Calculated properties

formula	system	functional	shortest Al-Mo distance [Å]	shortest Al-Al distance [Å]	Bader charge of the Al solute [e]	expansion normal to the boundary, relative to the clean one [Å]
Al segregated to the Σ17 (530)[001] symmetrical tilt grain boundary in body-centered cubic Mo	substitutional solute on the Mo site, 3.46 atoms nm⁻²	r2SCAN	2.71	3.15	0.86	-0.01